DFT results

SnThNa2Te4 [P2/m, monoclinic] | r2SCAN+rVV10 | m_e* (DOS) 1.2 m_0 | electron effective density of states (Nc) at room temperature 3.1e+19 cm^-3 | energy of the next conduction band above the lowest one 0.60 eV | m_h* 0.67 m_0 | m_h* (DOS) 2.1 m_0 | effective density of states in the valence band at room temperature 7.6e+19 cm^-3
Co2O3 [R-3c] | r2SCAN+U | m_e* (DOS) 8.6 m_0 | electron effective density of states (Nc) at room temperature 6.3e+20 cm^-3 | energy of the next conduction band above the lowest one 0.15 eV | m_h* 4.1 m_0 | m_h* (DOS) 19 m_0 | effective density of states in the valence band at room temperature 2e+21 cm^-3
CmP5 [P2_1/m, monoclinic] | DFT-r2SCAN | m_e* (DOS) 1.1 m_0 | electron effective density of states (Nc) at room temperature 2.9e+19 cm^-3 | spacing of the two lowest conduction bands in the spin channel of the CBM 0.63 eV | m_h* 0.99 m_0 | m_h* (DOS) 1.6 m_0 | effective density of states in the valence band at room temperature 4.9e+19 cm^-3
Mo6Zn7O24 [P-1, triclinic] | r2SCAN+U | m_e* (DOS) 7.3 m_0 | electron effective density of states (Nc) at room temperature 5e+20 cm^-3 | spacing of the two lowest conduction bands in the spin channel of the CBM 0.03 eV | m_h* 16 m_0 | m_h* (DOS) 11 m_0 | effective density of states in the valence band at room temperature 9.2e+20 cm^-3
Pa2MnCuO8 [P1, triclinic] | DFT-r2SCAN | m_e* (DOS) 10 m_0 | electron effective density of states (Nc) at room temperature 8.2e+20 cm^-3 | spacing of the two lowest conduction bands in the spin channel of the CBM 0.13 eV | m_h* 4.5 m_0 | m_h* (DOS) 4.3 m_0 | effective density of states in the valence band at room temperature 2.2e+20 cm^-3
Ni4Zn3Sb2O12 [C2/c, monoclinic] | r2SCAN+U | m_e* (DOS) 0.31 m_0 | electron effective density of states (Nc) at room temperature 4.3e+18 cm^-3 | spacing of the two lowest conduction bands in the spin channel of the CBM 1.28 eV | m_h* 2.7 m_0 | m_h* (DOS) 4.8 m_0 | effective density of states in the valence band at room temperature 2.7e+20 cm^-3
BiNaFr2 [P6_3/mmc, hexagonal] | r2SCAN+rVV10 | m_e* (DOS) 0.092 m_0 | electron effective density of states (Nc) at room temperature 7e+17 cm^-3 | energy of the next conduction band above the lowest one 1.58 eV | m_h* 3.1 m_0 | m_h* (DOS) 7.5 m_0 | effective density of states in the valence band at room temperature 5.2e+20 cm^-3
C9H10ClNO3S [P-1, triclinic] | r2SCAN+rVV10 | m_e* (DOS) 5.9 m_0 | electron effective density of states (Nc) at room temperature 3.6e+20 cm^-3 | energy of the next conduction band above the lowest one 0.19 eV | m_h* 5.9 m_0 | m_h* (DOS) 8.1 m_0 | effective density of states in the valence band at room temperature 5.7e+20 cm^-3
MnCoB2O5 [P-1, triclinic] | r2SCAN+U | m_e* (DOS) 28 m_0 | electron effective density of states (Nc) at room temperature 3.8e+21 cm^-3 | spacing of the two lowest conduction bands in the spin channel of the CBM 0.02 eV | m_h* 6.5 m_0 | m_h* (DOS) 9.9 m_0 | effective density of states in the valence band at room temperature 7.9e+20 cm^-3
Sr2HfSnO6 [Fm-3m] | DFT-r2SCAN | m_e* (DOS) 0.36 m_0 | electron effective density of states (Nc) at room temperature 5.5e+18 cm^-3 | energy of the next conduction band above the lowest one 0.80 eV | m_h* 2.0 m_0 | m_h* (DOS) 5.7 m_0 | effective density of states in the valence band at room temperature 3.4e+20 cm^-3
DyPm2K3Se6 [C2/m, monoclinic] | r2SCAN+rVV10 | m_e* (DOS) 1.4 m_0 | electron effective density of states (Nc) at room temperature 3.9e+19 cm^-3 | energy of the next conduction band above the lowest one 0.36 eV | m_h* 0.71 m_0 | m_h* (DOS) 1.4 m_0 | effective density of states in the valence band at room temperature 3.9e+19 cm^-3
Cm2GeMoO8 [I-4] | DFT-r2SCAN | m_e* (DOS) 5.6 m_0 | electron effective density of states (Nc) at room temperature 3.3e+20 cm^-3 | spacing of the two lowest conduction bands in the spin channel of the CBM 0.05 eV | energy separation to the opposite-spin conduction band minimum 0.03 eV | m_h* 9.7 m_0 | m_h* (DOS) 16 m_0
SrYb4Si5O17 [P21/m] | DFT-r2SCAN | m_e* (DOS) 26 m_0 | electron effective density of states (Nc) at room temperature 3.3e+21 cm^-3 | spacing of the two lowest conduction bands in the spin channel of the CBM 0.00 eV | m_h* 20 m_0 | m_h* (DOS) 12 m_0 | effective density of states in the valence band at room temperature 1e+21 cm^-3
Mg14CuCaO16 [P4/mmm, tetragonal] | DFT-r2SCAN | m_e* (DOS) 3.0 m_0 | electron effective density of states (Nc) at room temperature 1.3e+20 cm^-3 | spacing of the two lowest conduction bands in the spin channel of the CBM 3.18 eV | energy separation to the opposite-spin conduction band minimum 3.14 eV | m_h* 6.8 m_0 | m_h* (DOS) 4.8 m_0
AgYSrTe3 [P2_1/m, monoclinic] | r2SCAN+rVV10 | m_e* (DOS) 0.61 m_0 | electron effective density of states (Nc) at room temperature 1.2e+19 cm^-3 | energy of the next conduction band above the lowest one 0.36 eV | m_h* 0.58 m_0 | m_h* (DOS) 0.97 m_0 | effective density of states in the valence band at room temperature 2.4e+19 cm^-3
ZnCdHgF6 [P-31c, trigonal] | DFT-r2SCAN | m_e* (DOS) 0.46 m_0 | electron effective density of states (Nc) at room temperature 7.7e+18 cm^-3 | energy of the next conduction band above the lowest one 1.44 eV | m_h* 8.6 m_0 | m_h* (DOS) 15 m_0 | effective density of states in the valence band at room temperature 1.5e+21 cm^-3